At the r2SCAN level, interstitial C at the asymmetric 33.6° grain boundary (-2 -13 5)/(-3 -3 2) (Σ33) in bcc Mo (site ranked 1 of 76 from the most stable by a learned potential, 0.72 solute atoms per nm²) shows a nearest-neighbour C–Mo spacing (minimum) of 2.19 angstrom, a Bader charge of the C solute of -1.51 e and a C solute Voronoi volume of 10.5 Å3.